DFT results

When trigonal TiTeS [P3m1] is calculated with r2SCAN+D4, the hyperbolic bandwidth is 0.00 eV, the chroma is 9, the CIELAB lightness is 69, the a* (CIE 1976 L*a*b*) is -8, the color coordinate b* is 4 and the smallest principal plasma frequency ħω_p is 0.50 eV.

When trigonal La2SbCl2 [P-3m1] is calculated with r2SCAN+rVV10, the ρ is 5.18 g/cm^3, the E_hull (compound itself excluded from the hull) is 39 meV per atom, the cohesive energy per atom is 4.92 eV per atom and the DOS(EF) is 0.53 per eV per atom.

We ran HSE06 on monoclinic BaPtI6 [C2/c] and found that its calculated VBM–CBM gap is 1.49 eV.

When orthorhombic CsHgTeF [Cmc21] (gap: own, wavelength: 589, thickness: 500) is calculated with an independent-particle absorption spectrum (r2SCAN, shifted to r2SCAN+rVV10's gap), the calculated absorption onset offset E_onset − Eg is 0.03 eV, the polarization-dependent absorption edge shift is 1.21 eV, the linear absorption coefficient at a wavelength of 589 nm is 11.70 per μm, the theoretical maximum solar cell efficiency for a film 500 nm thick is 24.3 %, the n(589 nm) is 2.57 and the Δn at 589 nm is 0.852.

We ran r2SCAN+rVV10 on monoclinic sodium hexachlorozirconate (remark: without LO-TO splitting) and found that its top zone-centre optical mode is 330 cm^-1.

We ran r2SCAN on Ba16Re6O37 [C2/m] and found that its E_f is -2.63 eV per atom.

When Rh2UO6 [P-31m] is calculated with r2SCAN+rVV10, the magnetization M is 0.00 μB/atom.

We ran r2SCAN+D4 on monoclinic gallium(II) sulfide (GaS) [C2/m] (remark: without LO-TO splitting) and found that its top zone-centre optical mode is 366 cm^-1. In the lab, GaS (β, P63/mmc) shows a highest zone-centre phonon of 360.6 cm⁻¹ (single crystal, 298 K, A1g, highest Raman-active mode, Raman scattering).